Ta3Os in #223, -0.75% uniaxial strain along [110] | MACE-MPA-0 (machine-learned potential) | energy relative to the unstrained cell 0.634 meV/atom | uniaxial stress, positive in tension -1.604 GPa
In2AsP in #123, +1.5% shear strain between [001] and [110] | BEEF-vdW | density of states within about 0.2 eV of the Fermi level 0.632 states/eV per atom